{"compound": "monoclinic hafnium oxide", "space_group": "P2_1/c, no. 14", "system": "Si_Hf-Cu_i, charge +2, spin 1/2, about C1 symmetry, nucleus: Si with 5 O at 1.65 to 1.84 Å and 1 Cu at 2.52 Å, part of the defect, 2.52 Å from the atom with the most spin", "method": "DD-PBE0 on HSE06 geometries", "integrated spin magnetization in the atom's Voronoi volume [electrons]": -0.004}